First-principles data

bare (0001)-oriented ruthenium surface, Br atom (bonded to Si, and to Ru of the surface; one of 3 alike) of intact adsorbed SiBr4, surface concentration Γ = 0.99 nm⁻²; r2SCAN+rVV10 (remark: at best metastable, as a reacted form is lower); length of the Br–Si bond: 2.28 angstrom; bromine–ruthenium bond distance to the surface: 2.63 angstrom; perpendicular height above the outermost heavy atom of the adsorbate-free substrate: 2.6 angstrom
surface reaction HCHO_ads → CH2_ads + O_ads on Mo(110) with 4.5 × 10¹⁴ cm⁻² of preadsorbed N(CH3)2, 1.12 nm² surface supercell; harmonic transition-state theory on optB88-vdW//rev-vdW-DF2 (remark: the same calculation in rev-vdW-DF2 missed its lab check on clean surfaces' barriers; the layer rearranges into a higher form than its reference, and a lower one may exist); log10(kf/s⁻¹) at 200 °C: 5.7; log10(kf/s⁻¹) at 300 °C: 7.0; log10(kf/s⁻¹) at 400 °C: 7.9; lg(k_rev/s⁻¹) at 300 °C, site-normalised, unit coverages: -7.7